First-principles data

Compound; Case; Theory; Remark; Result
P–O scission by HF₂⁻(aq) in PO(OH)₂-OPO(OH)₂ (PSG cluster model); with 3 extra explicit water molecules and 1 M etchant, via an associative route; ωB97M-V/C-PCM//B3LYP-D4; this method missed its lab check; "Gibbs energy change ΔG for forming the prereaction complex from the separated reactants at 25 °C -42.9 kJ/mol; ΔG‡(TS1) vs. separated reactants (P–F formation + H transfer, 25 °C) 37.4 kJ/mol; ΔG of the first intermediate (adduct) vs. separated reactants at 25 °C 24.0 kJ/mol; ΔG(IM2) relative to isolated reactants (adduct, T = 25 °C) -12.5 kJ/mol; ΔG‡(TS3) relative to separated reactants (P–O scission + 3 H transfers, 25 °C) 11.0 kJ/mol; G_rel of the product complex (25 °C, reference: infinitely separated reactants) -76.2 kJ/mol"
aqueous-phase reaction of OH⁻ with SiH₂(OH)-SiH₂SiH₃ (Si cluster model) that breaks the Si-Si bond; with 3 extra explicit water molecules and 1 M etchant, via an associative route; PBE0-D3(BJ)/SMD//B3LYP-D4; this method missed its lab check; "Gibbs energy change ΔG for forming the prereaction complex from the separated reactants at 25 °C -16.6 kJ/mol; Gibbs free energy change at 25 °C from the separated reactants to transition state 1 (Si-O bond-forming step) 36.0 kJ/mol; ΔG of the first intermediate (adduct) vs. separated reactants at 25 °C 16.5 kJ/mol; ΔG of the second intermediate vs. separated reactants (bond broken, new group bound to the center, 25 °C) -16.1 kJ/mol; ΔG(TS3, H transfer) vs. separated reactants at 25 °C -9.8 kJ/mol; G_rel of the product complex (25 °C, reference: infinitely separated reactants) -85.2 kJ/mol"
Si–O bond scission by aqueous HF in the presence of H₃O⁺ for the SiH₃–OSiH₃ cluster model of hydrogen silsesquioxane (HSQ); microsolvated by 3 additional H2O, c(preassociated etchant) = 1 mol/L, associative path; ωB97M-V/C-PCM//B3LYP-D4; this method missed its lab check; "Gibbs energy change ΔG for forming the prereaction complex from the separated reactants at 25 °C 39.9 kJ/mol; ΔG of the first intermediate (adduct) vs. separated reactants at 25 °C 65.8 kJ/mol; ΔG(IM2) relative to isolated reactants (adduct, T = 25 °C) 27.6 kJ/mol; G_rel of the product complex (25 °C, reference: infinitely separated reactants) 18.4 kJ/mol"
Ti–O bond cleavage in Ti(OH)₂F-OTi(OH)₃ (a cluster model of TiO₂) by HF together with H₃O⁺ in aqueous solution; pathway with the new ligand coordinating to the metal first, 3 additional explicit waters, preformed etchant complex at 1 mol/L; ωB97M-V/SMD//B3LYP-D4; "this method missed its lab check; includes the metal's uptake of water; the metal may hold too few waters; forms with a further bridge, which can be much lower, were left out"; "Gibbs energy change ΔG for forming the prereaction complex from the separated reactants at 25 °C -3.2 kJ/mol; G(first intermediate) − G(separated reactants) at 25 °C (intermediate with the bond intact and a new non-water group on the metal) -72.9 kJ/mol; Gibbs energy ΔG of transition state 2 (transfer of hydrogen) relative to the infinitely separated reactants at 25 °C -36.0 kJ/mol; relative Gibbs energy ΔG of INT2 (bond uncleaved, incoming non-water group bound to the metal, 25 °C, separated reactants as zero) -48.3 kJ/mol; G(TS3, Ti-O breaking) − ΣG(isolated reactants) at 25 °C -10.6 kJ/mol; G_rel of the product complex (25 °C, reference: infinitely separated reactants) -36.4 kJ/mol"
Si-O bond breaking by HF₂⁻(aq) in SiO₂ modeled as a Si(OH)₃-OSiH₃ cluster; 1 further explicit water, etchant at 1 mol/L, associative path; LC-ωPBE-D3(BJ)/SMD//B3LYP-D4; "this method missed its lab check; with so few waters the separated reactants lie too high, so the etchant seems too reactive"; "Gibbs energy change ΔG for forming the prereaction complex from the separated reactants at 25 °C 12.9 kJ/mol; Gibbs free energy change at 25 °C from the separated reactants to transition state 1 (Si-F bond-forming step) 44.1 kJ/mol; free energy of the adduct intermediate relative to the isolated reactants at 25 °C 30.4 kJ/mol; ΔG(TS2, Si–O cleavage + H transfer) vs. separated reactants at 25 °C 46.6 kJ/mol; G_rel of the product complex (25 °C, reference: infinitely separated reactants) 18.2 kJ/mol"
the aqueous cleavage of the Si-N bond of Si(OH)3-NHCH3 (a cluster model of SiCN) by HF; 3 further explicit waters, etchant at 1 mol/L, associative path; LC-ωPBE-D3(BJ)/SMD//B3LYP-D4; this method missed its lab check; "Gibbs energy change ΔG for forming the prereaction complex from the separated reactants at 25 °C -8.9 kJ/mol; Gibbs free energy change at 25 °C from the separated reactants to transition state 1 (Si-F bond-forming step) 3.6 kJ/mol; free energy of the adduct intermediate relative to the isolated reactants at 25 °C -51.2 kJ/mol; Gibbs free energy change ΔG on going from the separated reactants to the second TS (Si–N scission) at 25 °C -23.8 kJ/mol; G_rel of the product complex (25 °C, reference: infinitely separated reactants) -61.3 kJ/mol"
B-O cleavage by aqueous OH⁻ etchant in a B(OH)F-OSi(OH)₃ cluster model of BSG (borosilicate glass); with 3 extra explicit water molecules and 1 M etchant, via an associative route; PBE0-D3(BJ)/SMD//B3LYP-D4; this method missed its lab check; "Gibbs energy change ΔG for forming the prereaction complex from the separated reactants at 25 °C -35.4 kJ/mol; ΔG‡(TS1) vs. separated reactants (B–O formation + H transfer, 25 °C) -11.2 kJ/mol; free energy of the adduct intermediate relative to the isolated reactants at 25 °C -66.6 kJ/mol; Gibbs free energy change ΔG on going from the separated reactants to the second TS (B–O scission) at 25 °C -1.8 kJ/mol; G_rel of the product complex (25 °C, reference: infinitely separated reactants) -57.6 kJ/mol"
hydrolysis of the Si–H bond of the silicon cluster model Si(SiH₃)₂(OH)-H in water; associative pathway in pure water, 3 extra explicit H2O; LC-ωPBE-D3(BJ)/SMD//B3LYP-D4; this method missed its lab check; "Gibbs energy change ΔG for forming the prereaction complex from the separated reactants at 25 °C 10.4 kJ/mol; free energy of the adduct intermediate relative to the isolated reactants at 25 °C 97.7 kJ/mol; relative Gibbs energy of TS2 (Si-H cleavage and H transfer, 25 °C, separated reactants = 0) 100.5 kJ/mol; G_rel of the product complex (25 °C, reference: infinitely separated reactants) -56.6 kJ/mol"